Calculated properties

tetragonal ordered AlSb$_{0.5}$As$_{0.5}$ [No. 115], Br incorporated on the Sb sublattice, alloy with an ordered atomic arrangement by HSE06 hybrid DFT (remark: a further charge may be stable) → max. stable charge state q 2 e, lowest thermodynamically stable charge state 0.00 e
ferroelectric NbLiO$_{3}$ [No. 161], Au at an interstitial site by r²SCAN with HSE06 band edges (remark: a further charge may be stable; a lower state may be missing; the guest may have taken a host atom's site) → max. stable charge state q 5 e, lowest thermodynamically stable charge state 1 e
cubic ordered AlSb$_{0.75}$As$_{0.25}$ [No. 215], Ge incorporated on the Al sublattice, alloy with an ordered atomic arrangement by DD-RSH-CAM (remark: a lower state may be missing; a further charge may be stable; this method missed its lab check) → max. stable charge state q 1 e
Mg3CdTe4 [P-43m], Na on Cd's site, an ordered alloy by HSE06 hybrid DFT (remark: a lower state may be missing; a charge may not be stable; a further charge may be stable; not checked against measurements) → max. stable charge state q 1 e
ZrO2 [P42/nmc], In on Zr's site by r²SCAN with HSE06 band edges (remark: a further charge may be stable; this method missed its lab check) → max. stable charge state q 1 e, lowest thermodynamically stable charge state -1 e
Ga7AlAs8 [F-43m], Ru on Ga's site, an ordered alloy, on the 4a site with 4 As neighbours at a mean 2.46 Å by HSE06 hybrid DFT → max. stable charge state q 1 e, lowest thermodynamically stable charge state -1 e
Zn4SeS3 [P-43m], Pt on Zn's site, an ordered alloy by r²SCAN with HSE06 band edges (remark: a further charge may be stable) → max. stable charge state q 1 e, lowest thermodynamically stable charge state -2 e
tetragonal HfSiO$_{4}$ [No. 141], Pt incorporated on the Hf sublattice by HSE06 hybrid DFT (remark: a charge may not be stable; a further charge may be stable; the carriers may be the host's own) → max. stable charge state q 2 e
cubic La2O3 [Ia-3], interstitial Cl by DD-RSH-CAM (remark: a lower state may be missing; a further charge may be stable; this method missed its lab check) → max. stable charge state q 1 e
tetragonal ZrSiO$_{4}$ [No. 141], Ir incorporated on the Si sublattice by r²SCAN with HSE06 band edges (remark: a further charge may be stable) → max. stable charge state q 3 e, lowest thermodynamically stable charge state -5 e
CdTe, Mo at an interstitial site by r²SCAN+rVV10 with HSE06 band edges (remark: a lower state may be missing; a charge may not be stable; a further charge may be stable) → max. stable charge state q 3 e
AlSb, Cd incorporated on the Al sublattice by DD-RSH-CAM (remark: a further charge may be stable; this method missed its lab check) → max. stable charge state q 0.00 e, lowest thermodynamically stable charge state -1 e
InAl3As4 [P-43m], N on As's site, an ordered alloy by HSE06 hybrid DFT (remark: a charge may not be stable; a further charge may be stable) → max. stable charge state q 0.00 e, lowest thermodynamically stable charge state -2 e
anatase TiO$_{2}$ [No. 141], Ca incorporated on the Ti sublattice by DD-RSH-CAM (remark: a further charge may be stable) → max. stable charge state q 1 e
inverse spinel SnZn$_{2}$O$_{4}$ [No. 91], Re incorporated on the Sn sublattice by DD-RSH-CAM → max. stable charge state q 3 e, lowest thermodynamically stable charge state 0.00 e
MgZn3Se4 [P-43m], Si on Zn's site, an ordered alloy by DD-RSH-CAM (remark: a further charge may be stable) → max. stable charge state q 2 e, lowest thermodynamically stable charge state 0.00 e
cubic ordered Ga$_{0.75}$Al$_{0.25}$P [No. 215], O at an interstitial site, alloy with an ordered atomic arrangement by r²SCAN with HSE06 band edges (remark: a charge may not be stable; a lower state may be missing) → max. stable charge state q 0.00 e, lowest thermodynamically stable charge state -2 e
zinc-blende ZnS [F-43m], interstitial Pd by DD-RSH-CAM (remark: a lower state may be missing; a further charge may be stable; this method missed its lab check) → max. stable charge state q 2 e, lowest thermodynamically stable charge state 0.00 e
Al7BN8 [Cm], Co on Al's site, an ordered alloy, on the 4b site with 4 N neighbours at a mean 1.90 Å by r²SCAN with HSE06 band edges (remark: a further charge may be stable; this method missed its lab check) → max. stable charge state q 3 e, lowest thermodynamically stable charge state -2 e
rutile GeO$_{2}$ [No. 136], Cu at an interstitial site by r²SCAN with HSE06 band edges (remark: a lower state may be missing) → max. stable charge state q 3 e, lowest thermodynamically stable charge state 0.00 e
orthorhombic ordered Mg$_{0.5}$Zn$_{0.5}$O [No. 26], B incorporated on the Mg sublattice, alloy with an ordered atomic arrangement by DD-RSH-CAM (remark: a further charge may be stable; this method missed its lab check) → max. stable charge state q 1 e, lowest thermodynamically stable charge state 0.00 e
rhombohedral ordered PbZr$_{0.5}$Ti$_{0.5}$O$_{3}$ [No. 160], Ir incorporated on the Ti sublattice by HSE06 hybrid DFT (remark: a charge may not be stable) → max. stable charge state q 5 e
cubic ordered Ga$_{0.25}$Al$_{0.75}$P [No. 215], Co at an interstitial site, alloy with an ordered atomic arrangement by r²SCAN with HSE06 band edges (remark: a lower state may be missing) → max. stable charge state q 1 e, lowest thermodynamically stable charge state -1 e
cubic BN [No. 216], Se incorporated on the N sublattice by r²SCAN with HSE06 band edges (remark: a further charge may be stable; this method missed its lab check) → max. stable charge state q 1 e, lowest thermodynamically stable charge state 0.00 e